Q: What does r2SCAN give for lateral N transport along the coincidence interface of the (111) face of Rh with the Si-terminated (111) face of 3C-SiC (periodic interface cell with 4:3 surface cells, 30° between the lattices, SiC strain 0.7% × 0.7%) (remark: this method missed its lab check; an idealized interface)?
A: The interstitial N Em ∥ [-101] is 1.72 eV and the interstitial N Em ∥ [1-21] is 1.72 eV.

Q: What does TASK on r2SCAN+rVV10 geometries give for a short-circuited capacitor of monoclinic P21/c ZrO2 (001) between Ta-terminated TaN(111) electrodes (8 cation planes thick, clamped to the polar phase's lattice, twofold axis a along the polar phase's long axis, rock-salt TaN strained to fit the film, abrupt single-domain model) (remark: not checked against measurements)?
A: The OOP electric field magnitude in the film is 0.0 MV/cm.

Q: What does HSE06-D3(BJ)//r2SCAN+rVV10 with a CCSD(T) cluster correction give for the etch step (*Ge)SiCl3 + Cl(g) → *Ge• + SiCl4(g) (Cl• breaking the last Si-Ge back bond, from the Si side) on Ge(111) with one H bonded to every outermost Ge atom (cell area 1.25 nm²) (remark: not checked against measurements; its electronic state is in doubt; the gas has taken charge in one state, which semilocal DFT tends to put too low; without the halogen atom's spin-orbit coupling)?
A: The adsorption energy E_ads prior to reaction, with negative values for exothermic adsorption is -0.17 eV.

Task: estimate the r2SCAN+rVV10 result for Sn(NMe2)4 adsorbed on bare wurtzite ZnO(10-10) (coverage 0.75 per nm², intact).
Answer: adsorbate charge state from Bader charge analysis (net charge, electron gain negative) 0.13 e and vacuum-level change caused by the adsorbate -0.70 eV

Task: estimate the PBEsol result for the band of the antisymmetric W-F stretch of F bonded to Mo and W (2 modes per cell) at the reacting site before the step WF5* → WF4* + F* (earlier: WF6 dissociates at its bond to F) on Mo(110) with no preadsorbed species (simulation cell of 1.1 nm²) (remark: such values missed their lab check in r2SCAN+rVV10).
Answer: intensity-weighted centroid of the harmonic frequencies 499 cm⁻¹

Task: estimate the rev-vdW-DF2 result for an ordered monolayer of the carboxylic acid C12H24O2 (R-COOH → RCOO* + H*, R = undecyl, H* on a surface anion) on clean rutile TiO2(110) (grafting density 5.23 molecules/nm², 2 per simulation cell) (remark: sensitive to the slab's thickness; not every molecule is bonded to the surface; protons moved, so the layer isn't quite the equation's product).
Answer: n(gauche) for the tail bonds 0 per cell, average number of bonds anchoring the adsorbate to the surface 1 per molecule and average O–Ti bond length (molecule–surface) 2.06 Å

Q: What does r2SCAN give for Ag-for-Ir substitution at the Σ5 (310)[001] symmetric tilt grain boundary in IrAl of CsCl type (replacing Ir at the most open boundary site, coverage of one solute atom per 0.85 nm²) (remark: not checked against measurements)?
A: The impurity segregation energy with respect to a substitutional lattice site in bulk IrAl (negative if bound) is -0.81 eV.

Task: estimate the LAK on r2SCAN geometries result for an O atom (bonded to 3 Zn at 1.86 to 1.90 Å) in amorphous ternary oxide containing indium and zinc in a mole ratio of 1 to 2 (sample 6, generated by quenching, no defect introduced) (remark: such values missed their lab check; a learned potential made the glass; the sign means little, as η is near 1).
Answer: ¹⁷O NMR quadrupolar coupling parameter C_Q -2.77 MHz

Task: estimate the r2SCAN ΔSCF on r2SCAN+rVV10 geometries result for a C atom (bonded to 3 H and N; one of 6 alike) of intact adsorbed ZrCp(NMe2)3 on am-HfO2 with a surface OH concentration of 6.7 per nm² (adsorbed at a surface density of 0.84 × 10¹⁴ per cm²) (remark: not checked against measurements; one small patch, and a learned potential made the glass; a bond of the surface opens).
Answer: ΔEB(C 1s) vs. gas-phase CpZr[N(CH3)2]3 (C bonded to 3 H and N) -0.77 eV and initial-state part of the C 1s shift (relative to C bonded to 3 H and N in gaseous ZrCp(NMe2)3) 0.00 eV

Q: What does PBEsol on HSE06 geometries give for Nb on Zr's site next to a vacancy of O in monoclinic ZrO2 (space group P21/c) (charge -2, spin 1/2, on the O site with 4 Zr at a mean 2.21 Å, about C1 symmetry, nucleus: Zr with 6 O at 2.02 to 2.35 Å, 3.13 Å from the atom with the most spin) (remark: not checked against measurements; the sign means little, as η is near 1)?
A: The quadrupole interaction constant eQV_zz/h for zirconium-91 is 20.9 MHz.

Task: estimate the LAK on r2SCAN geometries result for a Ga atom (bonded to 4 O; 3.23 Å from the defect) at interstitial H (charge +1; as a hydroxyl; nearest metals Ga at 2.4 Å, Ga at 2.5 Å, In at 3.0 Å, Ga at 3.2 Å and Ga at 3.3 Å) in amorphous In-Ga oxide (In:Ga = 1:2) (remark: such values missed their lab check; a learned potential made the glass; includes a lasting rearrangement of the glass).
Answer: C_Q (e²qQ/h) of ⁷¹Ga 17.0 MHz

Q: What does transition-state theory on r2SCAN+rVV10 give for the ligand transfer F* + SiCl2(CH3)2 → Cl* + SiFCl(CH3)2, which hands Cl to a top Ga atom (originally bonded to 5 F) on amorphous form of GaF3 (cell area 1.39 nm²) (remark: this method missed its lab check on barriers; one site of one small amorphous model)?
A: The log10 of the reaction rate per free site (s⁻¹) from the gas at 1 Torr and 150 °C is 3.2, the log10 of the reaction rate per free site (s⁻¹) from the gas at 1 Torr and 250 °C is 2.6, the log10 of the reaction rate per free site (s⁻¹) from the gas at 1 Torr and 350 °C is 2.3, the log10 of the surface reaction rate constant in s⁻¹ at 150 °C, from the adsorbed state is 8.3, the log10 of the surface reaction rate constant in s⁻¹ at 250 °C, from the adsorbed state is 9.1 and the log10 of the surface reaction rate constant in s⁻¹ at 350 °C, from the adsorbed state is 9.6.

Task: estimate the optB88-vdW//rev-vdW-DF2 result for the reaction Ti(CH3)2Cp2* + H* → Ti(CH3)2(Cp)* + CpH* on N/Ti-terminated TiN(100) (remark: the same calculation in rev-vdW-DF2 missed its lab check; only an estimate, as no saddle converged).
Answer: energy barrier measured from the isolated adsorbed reactants 1.71 eV

Q: What does r2SCAN+rVV10 give for one NH3 molecule in vitreous GeO2 (at one cell's bottleneck, in a ring of 11 Ge and 11 O atoms, centred 1.67 Å from the nearest atom of the undisturbed glass, closest contact H to O 2.16 Å, at the transition state) (remark: a learned potential made the glass; a lower path may be missing)?
A: The highest harmonic normal-mode frequency of the gas species with the glass network fixed is 3550 cm⁻¹, the 2nd highest harmonic frequency from the guest-only partial Hessian is 3540 cm⁻¹, the harmonic vibrational frequency of the guest's 3rd highest mode with the glass atoms frozen is 3440 cm⁻¹, the 4th highest harmonic frequency of the guest (host atoms fixed) is 1640 cm⁻¹, the 5th highest harmonic frequency of the guest (host atoms fixed) is 1630 cm⁻¹ and the 6th highest harmonic frequency of the guest (host atoms fixed) is 1190 cm⁻¹.

Q: What does binary-encounter-Bethe (BEB) theory on Hartree-Fock orbitals with an ωB97M-V threshold give for gaseous Fe(CO)3(thf) (name: tricarbonyl(tetrahydrofuran)iron) (remark: not checked against measurements)?
A: The peak electron-impact TICS is 21.3 Å² and the energy of the electron-impact ionisation cross-section maximum is 92 eV.

Q: What does ωB97M-V//r2SCAN+rVV10 give for the ligand transfer F* + AlCl(CH3)2 → Cl* + AlF(CH3)2, which hands Cl to a top In atom (originally bonded to 6 F; already with 1 Cl in place of as many F) on InF3(01-12) (1.17 nm² cell) (remark: not checked against measurements; other bonds change too)?
A: The ΔEr from the lowest-energy bound state found to the separated products is 2.38 eV.